Within AFQMC, carbon dioxide (CO2) in P4_2/mnm is found to have a cohesion energy of 5.694 eV atom⁻¹.
AlPSSe3 in P1 was studied in AFQMC, where its cohesion energy equals 3.520 eV atom⁻¹.
Within AFQMC, Ca2TeF2 in P-3m1 is found to have a cohesion energy of 4.685 eV atom⁻¹.
PbSnS2 in Amm2 was studied in AFQMC, where its cohesion energy equals 3.740 eV atom⁻¹.
Within AFQMC, Ca2SeF2 in P-3m1 is found to have a cohesion energy of 4.971 eV atom⁻¹.
Within AFQMC, SiO2 in P-3m1 is found to have a cohesion energy of 6.157 eV atom⁻¹. When SiO2 (phase not stated) is measured, the cohesive energy is 6.43 eV per atom (heats of formation).
Within AFQMC, carbon bisulfide (CS2) in P4_2/mnm is found to have a cohesion energy of 4.179 eV atom⁻¹.
Within AFQMC, zinc monosulfide (ZnS) in Cmcm is found to have a cohesion energy of 2.816 eV atom⁻¹. Experiment gives ZnS (phase not stated) a cohesive energy of 147 kcal/mol, or 3.19 eV per atom.
Within AFQMC, C4F6 in R-3m is found to have a cohesion energy of 4.644 eV atom⁻¹.
Within AFQMC, AsOF in P21 is found to have a cohesion energy of 3.890 eV atom⁻¹.
Within AFQMC, CBrN in P4/nmm is found to have a cohesion energy of 4.104 eV atom⁻¹.
elemental fluorine (F) in C2/m was studied in AFQMC, where its cohesion energy equals 0.917 eV atom⁻¹. Experimentally, F (solid) has a cohesive energy of 0.84 eV per atom (0 K).
BSeS in P-1 was studied in AFQMC, where its cohesion energy equals 4.163 eV atom⁻¹.
Within AFQMC, arsenic sulfoiodide (AsSI) in P-1 is found to have a cohesion energy of 2.637 eV atom⁻¹.
CaSO in Imm2 was studied in AFQMC, where its cohesion energy equals 4.410 eV atom⁻¹.
Within AFQMC, LiMgBN2 in I-4m2 is found to have a cohesion energy of 4.849 eV atom⁻¹.
Within AFQMC, silver thioaluminate (AgAlS2) in P3m1 is found to have a cohesion energy of 4.000 eV atom⁻¹.
Within AFQMC, KIBr2 in R-3m is found to have a cohesion energy of 2.236 eV atom⁻¹.
thiocarbamide (CH4N2S) in P-42_1m was studied in AFQMC, where its cohesion energy equals 3.903 eV atom⁻¹.
Within AFQMC, B2 burnt lime is found to have a cohesion energy of 4.997 eV atom⁻¹. Experimentally, CaO (Fm-3m) has a cohesive energy of 253.9 kcal/mol (experimental atomization energy per formula unit).
Sr2S3 in P-1 was studied in AFQMC, where its cohesion energy equals 4.286 eV atom⁻¹.
Al2CS in P-4m2 was studied in AFQMC, where its cohesion energy equals 5.118 eV atom⁻¹.
AgNCO in R3m was studied in AFQMC, where its cohesion energy equals 4.706 eV atom⁻¹.
Within AFQMC, MgSO in Imm2 is found to have a cohesion energy of 3.851 eV atom⁻¹.